Relaxed structures from a DFT study of a Ge vacancy near the interface of HfO2 on Ge(001)

They can include metastable forms and reference structures, such as a clean host or a free molecule. Learned potentials proposed many of the starting structures, and made any amorphous part.

A periodic cell (Ge87H4Hf37O86, charge +2), relaxed in r2SCAN:
214
Lattice="11.3521 0 0 0 11.3521 0 -0.0988 -0.4446 27.7928" pbc="T T T"
Ge 0.308 2.428 0.48
Ge 8.139 5.494 0.528
Ge 5.856 7.909 0.524
Ge 11.063 8.728 0.481
Ge 2.607 0.061 0.626
Ge 5.066 3.188 0.646
Ge 3.264 4.96 0.626
Ge 8.777 11.248 0.678
Ge 9.777 6.995 1.712
Ge 7.045 9.762 1.725
Ge 1.413 4.077 1.936
Ge 4.153 6.851 1.927
Ge 4.157 1.358 1.963
Ge 6.888 4.054 2.023
Ge 1.255 9.872 1.987
Ge 10.05 1.359 2.081
Ge 11.234 5.563 3.179
Ge 5.608 11.182 3.215
Ge 2.724 8.365 3.272
Ge 8.423 8.38 3.271
Ge 8.434 2.699 3.358
Ge 2.712 2.648 3.458
Ge 5.576 5.548 3.456
Ge 11.3 11.213 3.538
Ge 7.013 1.214 4.717
Ge 9.851 4.173 4.72
Ge 1.299 6.922 4.691
Ge 4.167 9.796 4.69
Ge 4.143 4.098 4.822
Ge 7.008 7.007 4.774
Ge 9.791 9.76 4.798
Ge 1.356 1.272 4.916
Ge 11.252 8.334 6.148
Ge 5.598 2.65 6.157
Ge 11.234 2.723 6.197
Ge 2.696 5.514 6.181
Ge 8.428 5.573 6.157
Ge 5.551 8.399 6.166
Ge 2.792 11.174 6.23
Ge 8.371 11.187 6.207
Ge 4.205 1.265 7.642
Ge 9.816 1.274 7.594
Ge 1.305 4.093 7.645
Ge 7.006 4.111 7.551
Ge 4.104 6.974 7.571
Ge 9.834 6.952 7.604
Ge 1.314 9.748 7.583
Ge 6.938 9.792 7.639
Ge 5.536 5.525 8.936
Ge 8.427 2.724 8.997
Ge 11.248 5.537 9.013
Ge 2.65 8.31 9.039
Ge 8.424 8.407 9.001
Ge 11.203 11.137 8.988
Ge 5.552 -0.147 9.112
Ge 2.754 2.652 9.064
Ge 6.972 6.942 10.318
Ge 1.27 1.174 10.429
Ge 7.06 1.296 10.434
Ge 9.849 4.129 10.437
Ge 4.145 4.168 10.451
Ge 1.154 6.994 10.494
Ge 4.049 9.733 10.473
Ge 9.888 9.696 10.504
Ge 5.576 8.35 11.749
Ge 8.536 -0.091 11.842
Ge -0.023 2.683 11.804
Ge 5.631 2.736 11.788
Ge 2.626 5.582 11.834
Ge 8.415 5.63 11.764
Ge 2.692 -0.158 11.998
Ge 0.096 8.577 12.097
Ge 7.138 4.085 13.149
Ge 6.982 9.86 13.078
Ge 4.176 1.379 13.184
Ge 4.011 7.093 13.187
Ge 10.063 1.242 13.334
Ge 1.281 4.149 13.302
Ge 9.856 6.994 13.25
O 1.97 10.476 13.793
Ge 5.708 5.676 14.358
Ge 5.471 -0.2 14.458
Ge 9.051 3.217 14.533
Ge 10.713 5.064 14.469
Ge 8.113 8.286 14.518
Ge 2.932 9.008 14.546
Ge 2.682 2.621 14.651
Ge 0.519 0.078 14.759
O 6.62 7.222 14.776
O 4.282 10.023 15.314
O 1.587 1.377 15.471
H 6.295 0.451 15.586
H 11.125 5.316 15.909
O 1.995 8.374 15.864
O 5.808 5.237 16.104
O 11.256 10.508 16.07
O 3.548 2.875 16.16
O 8.585 3.045 16.238
O 7.849 8.822 16.22
O 3.15 5.645 16.324
O 8.368 5.999 16.668
Hf 6.476 7.208 16.906
O 4.675 8.031 17.223
Hf 7.477 4.225 17.408
Hf 2.156 6.994 17.358
O 2.345 10.735 17.415
O 8.356 0.482 17.528
O 4.476 0.741 17.463
Hf 2.508 1.426 17.638
O 5.806 3.067 17.555
Hf 4.07 4.398 17.565
Hf 4.275 10.002 17.607
O 0.362 6.06 17.774
O 10.203 8.618 17.863
O 6.284 10.355 17.874
Hf 6.423 1.175 18.034
O 0.417 1.074 18.098
O 2.157 3.428 18.094
Hf 9.732 6.696 18.137
Hf 8.348 9.816 18.061
Hf 0.492 10.106 18.067
O 5.838 5.744 18.423
Hf 9.855 1.507 18.603
O 7.735 7.756 18.565
O 1.822 8.496 18.785
O 8.011 2.653 18.923
O 10.468 3.556 18.883
O 2.894 5.749 18.862
O 8.321 5.217 18.972
O 9.996 10.758 19.101
Hf 0.868 4.448 19.186
O 4.135 9.962 19.623
O 2.893 1.266 19.723
O 5.838 0.929 19.911
O 4.302 3.787 19.859
Hf 6.838 6.483 19.984
O 7.738 10.198 20.026
O 1.071 10.619 19.965
O 10.213 6.403 20.071
Hf 8.991 3.927 20.441
O 6.028 8.193 20.569
O 10.011 1.55 20.671
O 1.219 3.045 20.699
Hf 2.496 9.21 20.695
Hf 3.422 5.471 20.814
Hf 5.842 10.284 20.798
Hf 4.457 2.088 20.856
O 1.222 5.566 20.932
Hf 1.271 1.018 21.059
Hf 9.417 10.529 21.142
O 7.858 5.397 21.34
O 3.378 7.405 21.254
O 5.366 5.79 21.489
O 10.395 4.109 21.865
Hf 10.952 6.826 21.878
O 9.474 8.645 21.872
O 0.886 8.388 21.961
O 7.995 3.023 22.066
O 4.203 9.585 22.088
O 2.083 10.796 22.14
O 10.973 -0.214 22.309
O 3.058 1.717 22.304
O 8.316 0.269 22.439
O 5.419 0.404 22.353
Hf 5.125 7.781 22.413
Hf 0.953 4.028 22.534
O 2.997 4.452 22.494
O 5.262 3.12 22.553
O 6.751 9.356 22.704
Hf 9.612 1.935 22.793
Hf 6.712 4.516 22.767
O 0.404 2.036 23.133
O 9.535 6.5 23.341
O 6.767 6.807 23.335
Hf 3.661 -0.099 23.408
Hf 0.666 9.804 23.44
O 0.68 5.85 23.467
Hf 8.362 8.228 23.642
Hf 6.77 -0.138 23.91
Hf 3.765 3.308 23.952
O 4.593 7.516 24.336
O 2.511 9.765 24.305
O 9.58 3.417 24.408
O 10.387 9.004 24.413
O 9.607 0.959 24.635
O 1.716 3.704 24.569
O 7.354 4.695 24.651
O 4.832 4.769 24.734
O 5.033 10.515 24.738
O 3.003 1.442 24.825
O 7.025 1.622 24.897
O 8.057 9.931 24.883
Hf 9.308 5.427 25.036
O 0.426 -0.214 25.092
Hf 0.999 1.727 25.131
Hf 6.085 6.349 25.286
Hf 1.4 5.715 25.432
O 8.111 7.08 25.455
Hf 9.841 10.546 25.611
Hf 3.635 8.811 25.663
Hf 8.604 2.309 25.832
O 2.179 7.475 25.791
O 10.954 5.705 26.123
O 10.988 2.331 26.613
O 5.236 7.811 26.672
O 2.534 4.788 26.828
O 8.617 4.124 26.916
O 8.639 0.485 26.994
H 5.422 2.339 27.026
H 0.297 7.907 26.975
O 3.289 9.962 27.25
O 1.481 0.875 27.56
O 6.682 6.029 27.569
O 9.885 9.67 27.582

A periodic cell (Ge87H4Hf37O86, charge +4), relaxed in r2SCAN:
214
Lattice="11.3521 0 0 0 11.3521 0 -0.0988 -0.4446 27.7928" pbc="T T T"
Ge 0.331 2.45 0.482
Ge 8.178 5.514 0.529
Ge 5.892 7.927 0.522
Ge 11.102 8.755 0.483
Ge 2.636 0.097 0.611
Ge 5.12 3.215 0.648
Ge 3.314 4.983 0.619
Ge 8.803 11.262 0.687
Ge 9.821 7.018 1.704
Ge 7.079 9.781 1.725
Ge 4.197 1.384 1.948
Ge 1.454 4.106 1.918
Ge 4.197 6.875 1.93
Ge 6.935 4.083 2.03
Ge 1.294 9.915 1.983
Ge 10.084 1.379 2.08
Ge 11.285 5.596 3.164
Ge 5.652 11.213 3.202
Ge 2.773 8.406 3.255
Ge 8.47 8.405 3.261
Ge 2.76 2.685 3.441
Ge 8.482 2.73 3.357
Ge 5.628 5.578 3.456
Ge -0.011 11.249 3.539
Ge 7.057 1.244 4.703
Ge 9.906 4.21 4.708
Ge 1.354 6.963 4.664
Ge 4.223 9.828 4.683
Ge 4.196 4.126 4.81
Ge 7.065 7.037 4.769
Ge 9.834 9.791 4.787
Ge 1.407 1.314 4.905
Ge 5.647 2.674 6.145
Ge 2.761 5.571 6.146
Ge 11.307 8.368 6.12
Ge 11.29 2.771 6.185
Ge 8.481 5.6 6.153
Ge 5.616 8.43 6.157
Ge 2.853 11.217 6.211
Ge 8.42 11.222 6.191
Ge 7.058 4.134 7.535
Ge 1.371 9.778 7.547
Ge 4.264 1.291 7.637
Ge 9.865 1.315 7.564
Ge 1.395 4.152 7.603
Ge 4.177 7.003 7.559
Ge 9.908 6.992 7.587
Ge 6.987 9.842 7.634
Ge -0.033 -0.124 8.936
Ge 5.601 5.548 8.928
Ge 2.823 2.719 9.021
Ge 8.471 2.747 8.977
Ge 11.299 5.548 8.986
Ge 2.76 8.399 9.007
Ge 8.472 8.417 8.979
Ge 5.582 -0.141 9.126
Ge 7.018 6.987 10.315
Ge 1.366 1.265 10.376
Ge 7.091 1.319 10.405
Ge 9.926 4.138 10.409
Ge 4.213 4.193 10.446
Ge 1.364 6.966 10.439
Ge 9.875 9.895 10.427
Ge 4.059 9.799 10.541
Ge 8.492 5.633 11.703
Ge 11.098 8.232 11.746
Ge 0 2.667 11.785
Ge 5.675 2.734 11.777
Ge 5.6 8.355 11.761
Ge 8.551 0.001 11.891
Ge 2.715 5.549 11.908
Ge 2.622 -0.08 12.012
Ge 7.312 3.996 13.097
Ge 7.009 9.88 13.058
Ge 4.22 1.367 13.183
Ge 4.251 6.907 13.242
Ge 1.332 4.084 13.29
O 1.524 10.558 13.311
Ge 10.129 1.235 13.38
Ge 9.866 6.932 13.399
Ge 5.961 5.541 14.311
Ge 5.488 -0.216 14.461
Ge 9.139 3.167 14.537
Ge 10.811 4.989 14.512
Ge 8.158 8.349 14.512
Ge 0.566 0.01 14.662
Ge 2.731 2.571 14.66
O 6.769 7.157 14.727
Ge 3.732 8.293 15.217
O 4.232 10.082 15.277
O 1.667 1.271 15.409
H 6.319 0.438 15.585
H 11.204 5.299 15.94
O 2.147 8.244 15.932
O 0.006 10.392 15.979
O 5.941 5.166 16.066
O 3.501 2.889 16.205
O 8.611 2.996 16.227
O 7.891 8.801 16.223
O 3.198 5.711 16.429
O 8.404 5.968 16.676
O 4.762 8.114 16.755
Hf 6.612 7.119 16.862
Hf 7.484 4.144 17.379
O 8.345 0.458 17.53
O 4.465 0.75 17.458
Hf 1.956 6.902 17.453
O 2.34 10.724 17.472
O 5.789 3.067 17.596
Hf 4.02 4.385 17.637
Hf 4.275 10.1 17.604
Hf 2.447 1.424 17.655
O 0.221 5.951 17.809
O 10.194 8.565 17.898
O 6.283 10.347 17.892
O 0.371 1.049 18.013
Hf 0.465 10.097 18.039
Hf 6.432 1.166 18.066
O 2.09 3.415 18.118
Hf 8.338 9.803 18.089
Hf 9.666 6.665 18.223
O 5.695 5.853 18.373
Hf 9.838 1.479 18.62
O 7.704 7.724 18.567
O 1.752 8.446 18.791
O 7.986 2.602 18.932
O 10.402 3.511 18.923
O 2.764 5.712 18.925
O 8.192 5.181 18.969
O 9.985 10.726 19.076
Hf 0.804 4.38 19.275
O 4.131 9.891 19.589
O 2.851 1.254 19.719
O 5.799 0.903 19.916
O 4.258 3.796 19.865
Hf 6.728 6.448 19.988
O 7.739 10.18 20.041
O 1.041 10.607 19.958
O 10.132 6.243 20.14
Hf 8.931 3.948 20.473
O 6.005 8.174 20.573
O 10.07 1.437 20.686
O 1.206 3.013 20.744
Hf 2.472 9.203 20.703
Hf 5.839 10.264 20.815
Hf 4.415 2.072 20.859
Hf 3.359 5.459 20.864
O 1.155 5.54 20.995
Hf 1.217 0.977 21.112
Hf 9.437 10.531 21.151
O 3.344 7.396 21.261
O 7.777 5.386 21.351
O 5.307 5.781 21.511
O 10.354 3.98 21.888
Hf 10.929 6.824 21.908
O 9.48 8.624 21.862
O 0.884 8.364 21.972
O 7.958 3.005 22.068
O 4.19 9.577 22.071
O 2.078 10.765 22.144
O 10.987 -0.27 22.347
O 3.039 1.694 22.314
O 8.321 0.259 22.439
O 5.411 0.393 22.352
Hf 5.098 7.774 22.434
O 5.224 3.1 22.539
O 2.947 4.434 22.529
Hf 0.909 3.998 22.594
O 6.735 9.35 22.692
Hf 9.6 1.943 22.808
Hf 6.665 4.496 22.808
O 0.404 1.993 23.154
O 9.501 6.479 23.329
O 6.748 6.806 23.341
Hf 3.659 -0.112 23.417
O 0.612 5.821 23.511
Hf 0.67 9.761 23.477
Hf 8.35 8.22 23.632
Hf 6.769 -0.136 23.91
Hf 3.749 3.286 23.963
O 4.574 7.496 24.349
O 2.524 9.753 24.313
O 9.594 3.417 24.419
O 10.376 8.975 24.422
O 9.621 0.958 24.648
O 1.697 3.681 24.607
O 4.882 4.75 24.66
O 7.375 4.694 24.668
O 5.038 10.505 24.736
O 3.006 1.424 24.834
O 7.042 1.627 24.884
O 8.049 9.925 24.87
Hf 9.321 5.425 25.048
O 0.425 -0.252 25.122
Hf 1 1.689 25.165
Hf 6.101 6.348 25.292
O 8.112 7.082 25.449
Hf 1.391 5.71 25.462
Hf 9.829 10.533 25.612
Hf 3.637 8.801 25.679
Hf 8.614 2.308 25.844
O 2.158 7.481 25.792
O 10.953 5.709 26.171
O 10.982 2.331 26.625
O 5.251 7.812 26.673
O 2.611 4.815 26.81
O 8.636 4.131 26.921
O 8.638 0.482 26.998
H 5.483 2.37 27.029
H 0.355 7.946 26.982
O 3.305 9.972 27.252
O 1.513 0.914 27.539
O 6.715 6.045 27.577
O 9.905 9.68 27.591

A periodic cell (Ge87H4Hf37O86, charge +4), relaxed in r2SCAN:
214
Lattice="11.3521 0 0 0 11.3521 0 -0.0988 -0.4446 27.7928" pbc="T T T"
Ge 0.33 2.461 0.478
Ge 8.185 5.521 0.53
Ge 5.901 7.932 0.524
Ge 11.108 8.766 0.467
Ge 2.639 0.113 0.59
Ge 5.136 3.222 0.635
Ge 3.331 4.984 0.61
Ge 8.8 11.271 0.696
Ge 9.834 7.029 1.684
Ge 7.086 9.784 1.723
Ge 4.204 1.39 1.923
Ge 1.463 4.115 1.904
Ge 4.203 6.882 1.92
Ge 6.946 4.088 2.02
Ge 1.305 9.927 1.959
Ge 10.092 1.387 2.075
Ge 11.296 5.611 3.144
Ge 2.783 8.42 3.236
Ge 8.49 8.412 3.245
Ge 5.652 11.22 3.181
Ge 8.496 2.745 3.347
Ge 2.77 2.687 3.419
Ge 5.641 5.587 3.441
Ge 0.009 11.257 3.52
Ge 1.367 6.975 4.642
Ge 7.062 1.253 4.67
Ge 9.919 4.23 4.69
Ge 7.09 7.04 4.746
Ge 4.234 9.834 4.665
Ge 4.21 4.125 4.778
Ge 9.859 9.799 4.761
Ge 1.414 1.328 4.891
Ge 5.668 2.69 6.118
Ge 2.777 5.568 6.106
Ge 8.504 5.617 6.146
Ge 5.647 8.44 6.124
Ge 11.322 8.374 6.103
Ge 8.438 11.234 6.139
Ge 11.304 2.802 6.166
Ge 2.86 11.225 6.187
Ge 9.848 1.35 7.513
Ge 7.074 4.149 7.521
Ge 4.215 6.982 7.495
Ge 1.383 9.788 7.526
Ge 4.279 1.307 7.592
Ge 1.401 4.188 7.587
Ge 9.928 7.005 7.584
Ge 7.045 9.839 7.582
Ge 11.277 -0.1 8.863
Ge 5.625 5.558 8.921
Ge 2.804 8.362 8.923
Ge 5.647 -0.124 9.029
Ge 2.838 2.74 8.976
Ge 8.486 2.775 8.977
Ge 0 5.607 9.002
Ge 8.507 8.447 8.975
Ge 1.361 1.26 10.272
Ge 7.06 6.994 10.301
Ge 7.072 1.342 10.382
Ge 4.218 4.194 10.427
Ge 9.958 4.173 10.392
Ge 1.402 7.035 10.433
Ge 4.177 9.758 10.365
Ge 9.925 9.895 10.404
Ge 0.074 2.693 11.745
Ge 8.577 5.713 11.713
Ge 5.633 8.363 11.738
Ge 2.555 11.027 11.702
Ge 8.508 -0.037 11.827
Ge 5.587 2.672 11.786
Ge 0.174 8.664 11.832
Ge 2.733 5.572 11.876
O 1.337 9.915 12.562
Ge 7.284 4.037 13.023
Ge 4.009 1.207 13.119
Ge 7 9.883 13.088
Ge 9.988 1.379 13.249
Ge 4.258 6.929 13.223
Ge 1.34 4.127 13.289
Ge 10.025 7.12 13.304
Ge 5.975 5.57 14.289
Ge 5.412 -0.223 14.432
Ge 9.111 3.323 14.518
Ge 10.83 5.122 14.47
Ge 8.213 8.362 14.513
Ge 2.654 2.539 14.663
O 6.827 7.157 14.72
Ge 0.11 0.305 14.992
Ge 3.709 8.275 15.223
O 4.189 10.066 15.294
H 6.189 0.519 15.542
O 1.497 1.318 15.5
H 11.25 5.333 15.911
O 5.948 5.175 16.041
O 2.122 8.233 15.951
O 3.468 2.835 16.191
O 8.602 3.035 16.195
O 7.914 8.798 16.235
O 11.034 10.542 16.195
O 3.179 5.686 16.429
O 8.411 5.962 16.694
Hf 6.626 7.12 16.848
O 4.753 8.094 16.754
Hf 7.467 4.143 17.387
O 4.435 0.732 17.502
Hf 1.955 6.884 17.471
O 2.289 10.706 17.469
O 8.338 0.459 17.561
O 5.775 3.049 17.57
Hf 4.01 4.362 17.629
Hf 4.255 10.085 17.611
Hf 2.433 1.407 17.724
O 0.223 5.938 17.834
O 6.269 10.34 17.874
O 10.201 8.545 17.97
O 0.376 1.064 18.127
Hf 6.417 1.155 18.076
O 2.096 3.409 18.134
Hf 8.339 9.799 18.095
Hf 9.661 6.643 18.245
Hf 0.461 10.06 18.164
O 5.703 5.821 18.358
O 7.695 7.718 18.572
Hf 9.822 1.475 18.676
O 1.75 8.422 18.829
O 7.971 2.61 18.932
O 10.393 3.508 18.942
O 2.781 5.699 18.932
O 8.183 5.178 18.98
O 9.97 10.719 19.132
Hf 0.798 4.369 19.292
O 4.117 9.875 19.597
O 2.844 1.228 19.762
O 5.795 0.891 19.929
O 4.261 3.769 19.877
Hf 6.714 6.438 19.984
O 7.716 10.166 20.044
O 1.035 10.58 20.017
O 10.129 6.191 20.161
Hf 8.936 3.969 20.494
O 5.985 8.161 20.575
O 10.042 1.45 20.724
Hf 2.482 9.179 20.749
O 1.199 3 20.76
Hf 5.825 10.25 20.826
Hf 4.419 2.056 20.891
Hf 3.362 5.436 20.875
O 1.163 5.526 21.004
Hf 1.201 0.974 21.159
Hf 9.399 10.507 21.185
O 3.34 7.374 21.287
O 7.768 5.399 21.362
O 5.305 5.768 21.52
O 10.356 3.991 21.912
Hf 10.929 6.799 21.927
O 9.468 8.601 21.874
O 0.878 8.347 21.995
O 7.955 3.015 22.079
O 4.182 9.56 22.089
O 2.074 10.757 22.174
O 10.974 -0.287 22.349
O 3.029 1.69 22.342
O 5.394 0.382 22.364
Hf 5.1 7.757 22.449
O 8.297 0.258 22.456
O 2.95 4.42 22.544
O 5.224 3.088 22.558
Hf 0.913 3.983 22.61
O 6.731 9.338 22.695
Hf 9.586 1.945 22.825
Hf 6.661 4.495 22.822
O 0.397 1.977 23.165
O 9.505 6.466 23.35
Hf 3.65 -0.119 23.446
O 6.746 6.794 23.357
O 0.622 5.811 23.522
Hf 0.659 9.751 23.494
Hf 8.346 8.202 23.651
Hf 6.76 -0.145 23.925
Hf 3.751 3.276 23.985
O 2.512 9.741 24.332
O 9.585 3.409 24.428
O 4.566 7.476 24.357
O 10.362 8.969 24.433
O 1.694 3.662 24.616
O 9.591 0.949 24.653
O 4.885 4.743 24.668
O 7.373 4.684 24.681
O 5.032 10.484 24.745
O 3.017 1.412 24.859
O 7.018 1.622 24.892
O 8.034 9.912 24.882
O 0.408 -0.253 25.127
Hf 9.322 5.411 25.072
Hf 1.008 1.677 25.197
Hf 6.098 6.336 25.31
Hf 1.397 5.701 25.473
O 8.114 7.071 25.462
Hf 9.811 10.532 25.62
Hf 3.637 8.788 25.688
O 2.159 7.469 25.813
Hf 8.593 2.304 25.852
O 10.962 5.695 26.184
O 10.969 2.332 26.621
O 5.26 7.816 26.673
O 2.636 4.796 26.792
O 8.64 4.131 26.922
O 8.62 0.485 27.001
H 5.495 2.388 27.011
H 0.336 7.969 26.95
O 3.311 9.979 27.241
O 1.518 0.936 27.508
O 6.712 6.042 27.574
O 9.899 9.692 27.592

A periodic cell (Ge87H4Hf37O86, charge +4), relaxed in r2SCAN:
214
Lattice="11.3521 0 0 0 11.3521 0 -0.0988 -0.4446 27.7928" pbc="T T T"
Ge 0.358 2.426 0.49
Ge 8.191 5.502 0.53
Ge 5.905 7.914 0.524
Ge 11.116 8.736 0.484
Ge 2.659 0.071 0.627
Ge 5.132 3.187 0.647
Ge 3.327 4.962 0.609
Ge 8.827 11.247 0.685
Ge 9.838 6.994 1.711
Ge 7.101 9.759 1.731
Ge 1.476 4.08 1.927
Ge 4.215 6.845 1.931
Ge 4.219 1.357 1.961
Ge 6.951 4.055 2.026
Ge 1.323 9.874 1.988
Ge 10.107 1.353 2.089
Ge 11.299 5.562 3.175
Ge 5.671 11.18 3.216
Ge 2.789 8.359 3.273
Ge 8.487 8.375 3.27
Ge 8.495 2.7 3.364
Ge 2.779 2.653 3.451
Ge 5.641 5.544 3.459
Ge 0.019 11.211 3.538
Ge 7.079 1.208 4.718
Ge 9.921 4.172 4.725
Ge 1.373 6.907 4.69
Ge 4.241 9.786 4.695
Ge 4.217 4.085 4.821
Ge 7.081 6.998 4.777
Ge 9.873 9.747 4.786
Ge 1.429 1.275 4.916
Ge 11.324 8.314 6.142
Ge 5.662 2.634 6.162
Ge 11.303 2.723 6.202
Ge 2.772 5.498 6.177
Ge 8.491 5.56 6.171
Ge 5.634 8.388 6.171
Ge 2.87 11.173 6.228
Ge 8.471 11.183 6.183
Ge 9.887 1.272 7.596
Ge 7.073 4.088 7.559
Ge 4.188 6.945 7.561
Ge 9.923 6.934 7.617
Ge 1.38 9.736 7.564
Ge 7.053 9.8 7.611
Ge 4.282 1.249 7.658
Ge 1.404 4.068 7.653
Ge 5.601 5.49 8.944
Ge 8.494 2.706 9.013
Ge 11.296 5.472 9.027
Ge 2.774 8.343 8.999
Ge 8.491 8.374 9.004
Ge -0.028 11.168 8.978
Ge 2.808 2.605 9.096
Ge 5.69 11.194 9.084
Ge 7.051 6.913 10.317
Ge 1.365 6.91 10.437
Ge 4.221 9.726 10.402
Ge 1.38 1.096 10.509
Ge 7.137 1.292 10.471
Ge 9.953 4.039 10.49
Ge 4.205 4.122 10.455
Ge 9.884 9.851 10.489
Ge 8.494 5.578 11.735
Ge 5.615 8.268 11.738
Ge 5.67 2.702 11.812
Ge 11.101 8.164 11.774
Ge 0.032 2.56 11.912
Ge 2.716 5.503 11.893
Ge 8.565 -0.049 11.996
Ge 2.853 11.032 11.958
Ge 6.955 9.834 13.066
Ge 4.194 1.324 13.188
Ge 7.138 4.122 13.165
Ge 4.069 7.023 13.227
O 2.135 9.894 13.23
Ge 1.3 4.097 13.333
Ge 9.815 6.926 13.442
Ge 10.008 1.328 13.576
Ge 5.731 5.666 14.376
Ge 2.992 8.888 14.473
Ge 5.459 11.112 14.483
Ge 2.687 2.546 14.648
Ge 8.962 3.292 14.573
Ge 10.754 4.993 14.558
Ge 8.069 8.324 14.557
O 6.621 7.218 14.815
O 4.217 10.008 15.291
O 1.721 1.204 15.455
H 6.321 0.342 15.617
Ge -0.004 0.618 15.659
O 2.003 8.35 15.809
H 11.172 5.287 15.986
O 5.782 5.22 16.117
O 3.555 2.86 16.151
O 11.11 10.345 16.202
O 8.516 3.037 16.275
O 3.102 5.61 16.299
O 7.838 8.82 16.255
O 8.338 5.973 16.685
Hf 6.427 7.205 16.943
O 4.598 8.003 17.218
O -0.009 1.36 17.349
Hf 2.136 6.968 17.317
O 4.441 0.695 17.39
Hf 7.396 4.218 17.43
O 8.261 0.467 17.511
O 2.225 10.774 17.496
Hf 2.577 1.426 17.598
O 5.74 3.04 17.584
Hf 4.025 4.392 17.576
Hf 4.19 9.964 17.609
O 0.321 6.06 17.778
O 6.208 10.302 17.915
Hf 6.366 1.143 18.02
O 10.135 8.533 18.028
O 2.107 3.397 18.071
Hf 8.317 9.8 18.088
Hf 0.431 9.927 18.135
Hf 9.672 6.609 18.183
O 5.765 5.742 18.426
Hf 9.708 1.565 18.58
O 7.675 7.73 18.578
O 2.845 5.736 18.845
O 1.78 8.456 18.795
O 7.962 2.645 18.943
O 10.419 3.569 18.912
O 8.22 5.204 18.992
O 9.987 10.814 19.02
Hf 0.841 4.44 19.195
O 4.085 9.958 19.614
O 2.829 1.279 19.686
O 4.254 3.798 19.846
O 5.775 0.915 19.885
O 0.987 10.694 19.934
Hf 6.767 6.468 20.009
O 7.751 10.214 20.036
O 10.167 6.197 20.121
Hf 8.994 4.009 20.494
O 5.995 8.196 20.562
O 10.087 1.492 20.658
O 1.201 3.045 20.7
Hf 2.489 9.217 20.721
Hf 4.411 2.09 20.835
Hf 3.392 5.485 20.809
Hf 5.832 10.276 20.781
O 1.211 5.565 20.94
Hf 1.225 1.026 21.14
Hf 9.462 10.572 21.123
O 3.363 7.423 21.244
O 7.816 5.428 21.378
O 5.329 5.796 21.508
O 9.498 8.654 21.838
O 10.388 4.05 21.922
Hf 10.953 6.826 21.885
O 0.885 8.389 21.945
O 7.996 3.041 22.069
O 4.201 9.587 22.078
O 2.089 10.778 22.127
O 10.999 -0.234 22.344
O 5.421 0.4 22.333
O 3.041 1.709 22.297
O 8.349 0.286 22.424
Hf 5.118 7.79 22.431
O 5.25 3.095 22.519
O 2.996 4.446 22.481
Hf 0.959 4.031 22.551
O 6.753 9.365 22.681
Hf 9.618 1.968 22.806
Hf 6.678 4.508 22.802
O 0.428 2.023 23.124
O 9.544 6.506 23.328
O 6.772 6.831 23.336
Hf 3.676 -0.102 23.411
O 0.68 5.86 23.47
Hf 0.682 9.78 23.465
Hf 8.376 8.242 23.615
Hf 6.787 -0.126 23.885
Hf 3.773 3.303 23.936
O 4.595 7.508 24.346
O 2.54 9.755 24.299
O 9.615 3.425 24.425
O 10.4 8.991 24.413
O 9.663 0.975 24.645
O 1.726 3.704 24.568
O 4.907 4.765 24.628
O 7.393 4.711 24.658
O 5.056 10.527 24.725
O 3.014 1.44 24.815
O 7.079 1.631 24.87
O 8.079 9.948 24.851
Hf 9.335 5.439 25.038
O 0.454 -0.235 25.107
Hf 1.009 1.711 25.14
Hf 6.127 6.365 25.285
Hf 1.423 5.719 25.439
O 8.134 7.099 25.44
Hf 9.855 10.544 25.609
Hf 3.655 8.808 25.674
Hf 8.641 2.31 25.846
O 2.184 7.487 25.796
O 10.983 5.71 26.136
O 11.021 2.33 26.629
O 5.266 7.811 26.675
O 2.622 4.805 26.8
O 8.656 4.134 26.914
O 8.668 0.479 26.998
H 5.496 2.333 27.03
H 0.36 7.924 26.98
O 3.334 9.971 27.25
O 1.527 0.878 27.56
O 6.735 6.04 27.571
O 9.928 9.67 27.584
